Computed values

According to DFT-PBEsol, polar orthorhombic (Pca21) Hf0.25Zr0.75O2 with Ge on 3.12% of the cation sites (fully relaxed, single Zr24Hf7GeO64 SQS) has a ⟨ε^S⟩, static relative permittivity of 25.7, a clamped static relative permittivity along a (long axis) of 21.7, a static relative permittivity ε_r along the b axis at constant strain of 28.3 and a static dielectric constant along the polar c axis at fixed strain of 27.1.

At the r2SCAN+rVV10 level, a surface O atom (bonded to Si, and to Hf of the adsorbate; 0.1 Å above the adsorbate-free surface's top heavy atom) beside the adsorbed product of the step O-Hf(MeCp)2(OMe)* + H2O → O-Hf(MeCp)(OH)(OMe)* + MeCpH (earlier: Hf(MeCp)2Me(OMe) binds at O-H and loses Me as CH4) on (101)-oriented α-cristobalite SiO2 with a single-silanol surface concentration of 4.9 × 10¹⁴ cm⁻² (θ = 0.61 nm⁻²) (remark: the product may have lower forms) shows a bond length d(O-Si) of 1.59 Å and an O–Hf bond length to the adsorbate of 1.94 Å.

According to transition-state theory on optB88-vdW//r2SCAN+rVV10, the reaction O-[C4H13NSi]* + MoO2Cl2 → O-MoOCl2(O[C4H13NSi])* at a full inhibitor layer of bis(dimethylamino)dimethylsilane (bound by SiMe2(NMe2)2 + 2 H* → SiC4H13N* + C2H7N; 2.0 per nm²), less one molecule per cell, on amorphous WO3, OH coverage 4.1 nm⁻² (native WOx model) (in-plane cell area 1.46 nm², pressure of the gas 10 Pa) (remark: not checked against measurements; one patch of a glass that a learned potential made; with estimated vibrations) has a log10 k_fwd (k_fwd in s⁻¹, adsorbed reactant) at 400 °C of -0.7.

At the r2SCAN+rVV10 level, tetragonal (P42/nmc) ZrO2 with Ce on 6.25% of the cation sites (clamped to the polar phase's (111) plane at +2% biaxial strain, in its own lowest orientation, one quasi-random Zr30Ce2O64 cell) (remark: not checked against measurements) shows a one third of the trace of the optical dielectric tensor of 5.18.